DFT results

r²SCAN+rVV10 run on Ni_ads on free-standing monolayer puckered GeS (remark: the same atoms are lower as another defect; not checked against measurements) finished: formation energy when neutral (from fcc Ni) = 1.38 eV
rev-vdW-DF2 run on Fe_Mo–V_Se complex in free-standing monolayer 2H-MoSe2 (remark: its spin or shape changed in this method; not checked against measurements) finished: formation energy when neutral (from bcc Fe, bcc Mo and solid Se) = 4.18 eV
rev-vdW-DF2 run on Ca_Mo in free-standing monolayer 2H-MoS2 (remark: a lower bound, as the guest's own compounds aren't counted; not checked against measurements) finished: formation energy when neutral (Mo-rich, with Ca from fcc Ca) = 3.00 eV, formation energy when neutral (S-rich, with Ca from fcc Ca) = 0.32 eV